r2SCAN predicts that strontium aluminate (SrAl2O4) in P21/m has an average electron effective mass of 1.19 mₑ.
PBEsol gives K2LiAg3V2O8 in P-4 an atomic volume of 14.4 Å3/atom.
OFR2 gives strontium molybdate(IV) (SrMoO3) in Imma (+1.5% axial strain in the [001] direction) an atomic volume of 12.5 Å3/atom.
r2SCAN predicts that SmFe2C2 in I4/mmm (+1.5% biaxial strain in the (100) plane) (remark: doubtful) has a magnetic moment of 0.94 Bohr magnetons per atom.
r2SCAN predicts that S in P3221 (remark: without LO-TO splitting) has a highest-frequency Γ mode without LO–TO splitting of 491 cm-1. In experiments on S (orthorhombic (rhombic), Fddd), the highest zone-centre phonon is 473 cm⁻¹ (polycrystal, 300 K, Raman-active Ag internal mode, Raman scattering).
vdW-DF2 predicts that Ga3AlSe3S in P3m1 (at 3 GPa) has a calculated VBM–CBM gap of 1.01 eV.
PBEsol+SOC gives MnB in Cmcm a calculated VBM–CBM gap of 0.00 eV. In experiments on MnB (Pnma), the band gap is 0 eV (a metal, no gap).
vdW-DF-cx gives C4H10NO5Re in Pca21 (under 2 GPa) (remark: doubtful) a direction-averaged hole mass mh (harmonic mean) of 5.774 mₑ.
PBEsol predicts that TiSn3S8 in R-3m (-2% isotropic strain within the (11-20) plane) has an atomic volume of 21.6 Å3/atom.
PET-OMat-S (machine-learned potential) gives Hf4Co in Ibam an atomic volume of 20.0 Å3/atom.
HSE06 gives CaSn2Bi2 in R-3m a calculated VBM–CBM gap of 0.00 eV.
LDA predicts that BaGdS2 in R-3m has a density of electronic states g(E) within roughly 0.2 eV on either side of the Fermi level of 1.353 states/eV per atom, a Fermi velocity averaged over the Fermi surface of 1.646 10⁵ m/s, a spin polarisation in the vicinity of the Fermi level of -77.11 % and a largest atomic spin magnetic moment of 6.767 μ_B.